Simulation summary

Crystal & Space group & System & Theory & Volume [Å³ per atom] \\
\hline
In2SnS & I-42d, #122 & uniaxial strain ∥ [110]: +2.25% & DFT (r2SCAN) & 31 \\